{"compound": "hafnium(IV) oxide", "space_group": "Pca21", "system": "F at the O position next to F at the O position, charge -1, spin 1/2, on the O site with 3 Hf at a mean 2.10 Å and the O site with 4 Hf at a mean 2.18 Å, about C1 symmetry, nucleus: Hf with 6 O at 2.07 to 2.42 Å, with the most spin", "method": "HSE", "remark": "hardly checked against measurements for such a metal; this charge is never the stable one; the electron may be partly the host's own; the orbital term is left out, and may be large; the isotropic part lacks core polarization", "A_iso(¹⁷⁷Hf) [MHz]": -4.00, "axial part (A∥ − A_iso)/2 of the ¹⁷⁷Hf hyperfine tensor [MHz]": 4.26}